First-principles data

Zr<sub>3</sub>O (R-3c), lead at the zirconium position (PbZr), 1/24 substitution | rev-vdW-DF2 (remark: doubtful: it includes the strain energy of another functional's geometry) | energy of substitution: 1.49 eV
PtTa<sub>2</sub>Se<sub>6</sub>, tungsten at the tantalum position (WTa) in a sheet, 1/6 substitution | DFT (PBEsol) | energy of substitution: 1.47 eV